When a (10-10) slab of wurtzite boron phosphide (11.1-Å-thick slab) is calculated with DFT-LDA, the electron affinity (EA) is 4.7 eV.

When Hf substituting for vanadium (Hf$_{\mathrm{V}}$) (3-fold site) in V$_5$B$_2$Si (space group Fmmm, orthorhombic) (sublattice concentration 1/20) is calculated with GGA-PBE, the ΔE$_{sub}$ is 1.0 eV.

We ran DFT-LDA on Pb2Ge2Se3Te3 (space group Cm) and found that its average volume per atom is 26 Å^3/atom.

We ran GGA-PBEsol on the (11-20) surface of MgZn4S4Se (space group R3m) (7.7 Å film) and found that its surface energy is 0.5 J m⁻².

We ran r²SCAN on Cu substituting for Pd (Cu$_{\mathrm{Pd}}$) in Ba$_2$Pd$_4$BiAs$_3$ (space group I4mm, tetragonal) (dopant: Cu, 12.5%) and found that its cell parameter a is 6.212 angstrom, its c-axis length is 12.26 angstrom, its average distance from the dopant site to its 4 nearest neighbors is 2.563 angstrom and its ΔV/V (per-atom volumes) is -0.659 %.

When α-AgCuPO$_4$ is calculated with r²SCAN, the cell parameter a is 7.790 angstrom, the b is 5.580 angstrom and the c-axis length is 7.603 angstrom.

We ran GGA-PBEsol on LaSi$_2$TaO$_8$ (space group I-4m2, tetragonal) and found that its bulk modulus B is 189 GPa.

When a neutral O vacancy (next to 2 Al and 1 Ta) in AlTaO4 (space group Pbcn) (48-atom cell, from the pure elements) is calculated with r²SCAN, the defect formation enthalpy ΔH$_f$ is 7.2 eV.

We ran r2SCAN+rVV10 on a (100) slab of ThFe$_2$CSi (space group Cmcm, orthorhombic) (5.8-Å-thick slab) (remark: doubtful: it includes the strain energy of another functional's geometry) and found that its surface energy is 2.5 J m⁻².

We ran GFN1-xTB (tight binding) on SnSi$_3$Ge$_2$C$_2$ (space group Cm, monoclinic) (remark: doubtful: the cell and its end members may not have kept one structure) and found that its E$_{mix}$ (ref. SnSi$_3$Ge$_4$ and SnSi$_3$C$_4$, both Cm) is 102.3 meV/atom.

We ran GGA-PBEsol on P substituting for Se in Cu3Se2 (space group P-421m) (25% P) and found that its cell parameter a is 6.224 angstrom, its c-axis length is 4.224 angstrom and its average distance from the dopant site to its 6 nearest neighbors is 2.325 angstrom.

When a (11-20) slab of ordered In$_{0.5}$Al$_{0.5}$Sb (space group R3m, rhombohedral) (9.1-Å-thick slab) is calculated with PBE+D3, the electron affinity (EA) is 3.8 eV.

When a (110) thin film of lead selenide (with a thickness of about 13 Å) is calculated with DFT-LDA, the electron affinity (EA) is 4.2 eV.

We ran r²SCAN on a neutral Se antisite on the S site (Se$_{\mathrm{S}}$) (site 3 of 5) in a sheet of TiSn$_3$S$_7$Se (periodic cell with 36 atoms) and found that its calculated largest E$_g$ near the Fermi energy is 0.799 eV and its calculated highest occupied to lowest unoccupied eigenvalue gap is 0.799 eV.

When a (11-20) slab of PtSeTe (space group P3m1, trigonal) (11.8-Å-thick slab) is calculated with PET-OMat-S (machine-learned potential), the surface energy is 0.8 J m⁻².

When a (100) slab of HfVO$_4$ (space group P2$_1$, monoclinic) (9.6-Å-thick slab) is calculated with PET-OMat-S (machine-learned potential), the surface energy is 1.2 J m⁻².